Computed values

At the LAK ΔSCF on r2SCAN geometries level, a Ga atom (neighbours O at 1.87, 1.87, 1.94 and 1.95 Å; H at 1.68 Å; nearest metal Ga at 2.83 Å; 1.68 Å from the defect) at an O vacancy holding two H (charge 0; as two H on metals; the missing O was bonded to 2 Ga and 2 Zn; nearest metals Zn at 1.8 Å, Ga at 2.0 Å, Ga at 2.1 Å, Zn at 2.3 Å and Ga at 3.3 Å) in a-Ga-Zn-O (cation ratio Ga:Zn = 5:1) (remark: not checked against measurements; a learned potential made the glass) shows a core-level Ga 2p binding-energy shift (relative to its element's mean in the defect-free film) of -0.22 eV.
At the HSE06 + transition-state theory with a kT/h prefactor level, oxygen vacancy near the a-Al2O3/a-InGaZnO4 interface (1.4 Å into the amorphous Al2O3 from interface 2, total charge 0, reaction: the O vacancy + H2 → 2 H on its cations) (remark: one path at one site in one model; not checked against measurements) shows a log10 of the zero-point-corrected forward rate per second (at 125 °C) of -3.4, a log10 of the zero-point-corrected forward rate per second (at 400 °C) of 3.5, a log10 of the zero-point-corrected reverse rate per second (at 125 °C) of -12.0 and a log10 of the zero-point-corrected reverse rate per second (at 400 °C) of -1.6.
At the LDA level, layered hexagonal AlN with buckling suppressed by constraint (epitaxially strained to the (0001) plane of the wurtzite phase at +2% biaxial strain) (remark: not checked against measurements) shows an energy relative to the wurtzite film of 252.0 meV per formula unit.
According to r2SCAN+rVV10, acetone adsorbed on Ir(111), with a quarter layer of O in fcc hollows (2×2) (coverage 0.98 per nm², intact) has a shortest bond from adsorbate O to surface Ir of 2.12 Å, a largest change in C-O bond length on adsorption of 0.026 Å and a largest change in C-C bond length on adsorption of -0.026 Å.
According to rev-vdW-DF2, atomic H adsorbed on Al-terminated θ-CuAl2(001) precovered with 2.7 (Cp) per nm² (1.83 nm² cell) (remark: this method missed its lab check on clean surfaces; the clean surface's cell may differ in width) has a change in adsorption energy from the clean surface (positive if weaker) of 0.06 eV.
At the r2SCAN level, a Si dangling bond back-bonded to three O atoms near the Si(001)/SiO2 interface, model 2 (2.6 Å into the amorphous SiO2 from interface 1, total charge 0, reaction: Si• + H2O → Si-OH + H) (remark: one path at one site in one model; only H's modes are counted; not checked against measurements) shows a zero-point correction to the forward barrier (with hydrogen) of -0.178 eV, a zero-point correction to the forward barrier (with deuterium) of -0.126 eV, a zero-point correction to the reverse barrier (with hydrogen) of 0.076 eV, a zero-point correction to the reverse barrier (with deuterium) of 0.054 eV, a zero-point correction to the reaction energy (with hydrogen) of -0.254 eV and a zero-point correction to the reaction energy (with deuterium) of -0.180 eV.
According to r2SCAN+rVV10, Pt_6 supported on CH3-passivated Si(111), every top-layer Si atom capped by a single CH3 (no chemical reaction with the support) (remark: this method missed its lab check; may include a change of the surface itself; a larger cell may hold a lower, longer shape; rests on an intact structure that is metastable against reacting with the surface) has an energy of the heaped or upright form less the flat-lying form of -0.50 eV.
At the PBEsol ΔSCF on r2SCAN geometries level, a Mo atom (bonded to 1 O at 2.41 Å and 10 Mo at 2.60 to 3.25 Å; in the electrode's outer plane) in a stack of Mo(110)/amorphous Al2O3/Mo(110) stack (remark: atoms' shifts narrowly missed their lab check; one small model of the interface; the stack has a lower, rebuilt form) shows a core-level Mo 3d5/2 binding energy (from the Fermi level, calibrated to one measured line) of 228.09 eV, a core-level Mo 3d binding-energy shift (relative to the mean line inside the electrode) of -0.04 eV, an initial-state part of the Mo 3d shift (relative to the mean line inside the electrode) of 0.09 eV and a final-state (screening) part of the Mo 3d shift (relative to the mean line inside the electrode) of -0.13 eV.
At the r2SCAN on HSE06 geometries level, C on O's site next to Ge on Si's site in alpha-quartz SiO2 [P3221] (charge 0, spin 1, about C1 symmetry, nucleus: O with 2 Si at 1.61 to 1.62 Å, 2.75 Å from the atom with the most spin) (remark: in a test radical the isotropic part was over 25% off the all-electron value) shows an isotropic ¹⁷O hyperfine coupling a of -13.3 MHz and an axial ¹⁷O hyperfine coupling b (A∥ = a + 2b) of -2.46 MHz.
At the r2SCAN + transition-state theory level, low-density amorphous InGaZnO4 (mass density 4.75 g/cm³) containing an H_i defect (sample #2, 168 atoms) (remark: a learned potential made the glass; not checked against measurements) shows a ratio of the proton's diffusivity to the deuteron's (at 100 °C) of 5.5, a ratio of the proton's diffusivity to the deuteron's (at 200 °C) of 3.4, a ratio of the proton's diffusivity to the deuteron's (at 300 °C) of 2.6 and a ratio of the proton's diffusivity to the deuteron's (at 400 °C) of 2.2.
At the ωB97M(2)//PBE0-D3(BJ) level, the gas-phase reaction Si(OtBu)4 + H2O → Si(OH)(OtBu)3 + tBuOH (remark: not checked against measurements) shows a reaction enthalpy at 298 K of 9.0 kJ/mol.
At the LDA level, layered hexagonal (held flat) AlN with Lu on 8.33% of the cation sites (clamped to the wurtzite phase's (0001) plane at -2% biaxial strain, one quasi-random Al44Lu4N48 cell) (remark: the same calculation in HSE06 missed its lab check) shows a calculated band gap (counting any defect levels) of 2.72 eV.